[r2SCAN meta-GGA] orthorhombic Ba2Ag2ZnO2Se2 (space group Cmce) (remark: has imaginary modes; without LO-TO splitting): top zone-centre optical mode = 596 cm^-1
[r2SCAN+rVV10] monoclinic C6H4Cl2N2NiO (space group P2/c) (remark: without LO-TO splitting): top zone-centre optical mode = 3227 cm^-1
[r2SCAN+U] triclinic ZnNi9O10 (space group P-1) (remark: without LO-TO splitting): top zone-centre optical mode = 547 cm^-1
[r2SCAN meta-GGA] tetragonal KNa2BN2 (space group I4/mmm) (remark: without LO-TO splitting): top zone-centre optical mode = 1690 cm^-1